unimolecular decomposition of WCl₅(NH₂)(g) to WCl₄(NH₂)(g) and Cl(g) by PBE0-D3(BJ)//ωB97X-D3(BJ) (remark: not checked against measurements) -> bond dissociation energy at 0 K 1.95 eV
gas-phase dissociation IrCp(N2) → IrCp + N2 by r²SCAN-D4//ωB97X-D3(BJ) (remark: not checked against measurements) -> bond dissociation energy at 0 K 1.86 eV
unimolecular decomposition of NbF₃(g) to NbF₂(g) and F(g) by ωB97M-V//ωB97X-D3(BJ) (remark: not checked against measurements; a ground state's spin is unsure) -> bond dissociation energy at 0 K 5.72 eV
gas-phase reaction Cu(allyl) → Cu + allyl by PBE0-D3(BJ)//ωB97X-D3(BJ) (remark: not checked against measurements) -> bond dissociation energy at 0 K 1.67 eV
gas-phase dissociation GaH3(PMe3) → GaH2(PMe3) + H by r²SCAN-D4//ωB97X-D3(BJ) (remark: not checked against measurements) -> bond dissociation energy at 0 K 3.32 eV
unimolecular decomposition of MnBr(CO)₄(g) to Mn(CO)₄(g) and Br(g) by PBE0-D3(BJ)//ωB97X-D3(BJ) (remark: not checked against measurements; a ground state's spin is unsure) -> bond dissociation energy at 0 K 3.23 eV
unimolecular decomposition of SiH₂Cl(g) to SiHCl(g) and H(g) by r²SCAN-D4//ωB97X-D3(BJ) (remark: not checked against measurements) -> bond dissociation energy at 0 K 2.75 eV
gas-phase dissociation Nb(NtBu)Br2 → NbBr2 + NtBu by r²SCAN-D4//ωB97X-D3(BJ) (remark: not checked against measurements) -> bond dissociation energy at 0 K 5.32 eV
reaction ReBr(g) → Re(g) + Br(g) by r²SCAN-D4//ωB97X-D3(BJ) (remark: not checked against measurements; includes a large, rough spin-orbit shift; a ground state's spin is unsure) -> bond dissociation energy at 0 K 3.16 eV
gas-phase dissociation HfCl2(OtBu) → HfCl2 + OtBu by r²SCAN-D4//ωB97X-D3(BJ) (remark: not checked against measurements) -> bond dissociation energy at 0 K 5.47 eV
the gas-phase dissociation TaCl3(NEtMe) → TaCl2(NEtMe) + Cl by B2GP-PLYP-D3(BJ)//ωB97X-D3(BJ) (remark: not checked against measurements; a ground state's spin is unsure) -> bond dissociation energy at 0 K 4.71 eV
the gas-phase dissociation MeOCH2CH2OMe → CH3OCH2CH2O + CH3, parent molecule: 1,2-dimethoxyethane by r²SCAN-D4//ωB97X-D3(BJ) (remark: not checked against measurements) -> bond dissociation energy at 0 K 3.11 eV
gas-phase dissociation BMe2(OSiMe3) → BMe(OSiMe3) + CH3 by PBE0-D3(BJ)//ωB97X-D3(BJ) (remark: not checked against measurements) -> bond dissociation energy at 0 K 4.19 eV
unimolecular decomposition of RuOCl₃(g) to RuCl₃(g) and O(g) by B2GP-PLYP-D3(BJ)//ωB97X-D3(BJ) (remark: not checked against measurements) -> bond dissociation energy at 0 K 4.58 eV
unimolecular decomposition of W(O)H(g) to WH(g) and O(g) by ωB97M-V//ωB97X-D3(BJ) (remark: not checked against measurements) -> bond dissociation energy at 0 K 7.10 eV
reaction CoH(CO)(g) → CoH(g) + CO(g) by r²SCAN-D4//ωB97X-D3(BJ) (remark: not checked against measurements) -> bond dissociation energy at 0 K 1.95 eV
gas-phase dissociation GaH2(NHMe) → GaH(NHMe) + H by r²SCAN-D4//ωB97X-D3(BJ) (remark: not checked against measurements) -> bond dissociation energy at 0 K 3.37 eV
unimolecular decomposition of SeH(SiH₃)(g) to Se(SiH₃)(g) and H(g) by CCSD(T)//ωB97X-D3(BJ) (remark: not checked against measurements) -> bond dissociation energy at 0 K 3.27 eV
unimolecular decomposition of BH₂(AsH₃)(g) to BH(AsH₃)(g) and H(g) by ωB97M-V//ωB97X-D3(BJ) (remark: not checked against measurements; a ground state's spin is unsure; a species has a lower, rearranged form; the neutral has a lower form) -> bond dissociation energy at 0 K 4.33 eV
gas-phase dissociation Ga(acac) → Ga + acac, acac: acetylacetonato by CCSD(T)//ωB97X-D3(BJ) (remark: not checked against measurements) -> bond dissociation energy at 0 K 4.33 eV
gas-phase dissociation SiF3(OtBu) → SiF2(OtBu) + F by r²SCAN-D4//ωB97X-D3(BJ) (remark: not checked against measurements) -> bond dissociation energy at 0 K 6.88 eV
gas-phase dissociation SeH(iPr) → Se(iPr) + H by PBE0-D3(BJ)//ωB97X-D3(BJ) (remark: not checked against measurements) -> bond dissociation energy at 0 K 3.14 eV
the gas-phase dissociation SiH2(vinyl) → SiH(vinyl) + H by PBE0-D3(BJ)//ωB97X-D3(BJ) (remark: not checked against measurements) -> bond dissociation energy at 0 K 2.92 eV
unimolecular decomposition of AsFCl(g) to AsF(g) and Cl(g) by r²SCAN-D4//ωB97X-D3(BJ) (remark: not checked against measurements) -> bond dissociation energy at 0 K 3.40 eV
unimolecular decomposition of IrCl₄(g) to IrCl₃(g) and Cl(g) by ωB97M-V//ωB97X-D3(BJ) (remark: not checked against measurements) -> bond dissociation energy at 0 K 2.09 eV
the gas-phase dissociation IrO2(OH)2 → IrO2(OH) + OH by r²SCAN-D4//ωB97X-D3(BJ) (remark: not checked against measurements) -> bond dissociation energy at 0 K 1.93 eV
unimolecular decomposition of SiCl₃(g) to SiCl₂(g) and Cl(g) by CCSD(T)//ωB97X-D3(BJ) (remark: not checked against measurements) -> bond dissociation energy at 0 K 2.77 eV
unimolecular decomposition of PHCl₂(g) to PCl₂(g) and H(g) by B2GP-PLYP-D3(BJ)//ωB97X-D3(BJ) (remark: not checked against measurements) -> bond dissociation energy at 0 K 2.95 eV
unimolecular decomposition of InF(NH₂)₂(g) to In(NH₂)₂(g) and F(g) by PBE0-D3(BJ)//ωB97X-D3(BJ) (remark: not checked against measurements) -> bond dissociation energy at 0 K 4.73 eV
reaction CBr(g) → C(g) + Br(g) by CCSD(T)//ωB97X-D3(BJ) (remark: not checked against measurements) -> bond dissociation energy at 0 K 3.32 eV
the gas-phase dissociation CoF2Cl → CoF2 + Cl by ωB97M-V//ωB97X-D3(BJ) (remark: not checked against measurements) -> bond dissociation energy at 0 K 1.87 eV
the gas-phase dissociation ScCp → Sc + Cp by PBE0-D3(BJ)//ωB97X-D3(BJ) (remark: not checked against measurements) -> bond dissociation energy at 0 K 3.77 eV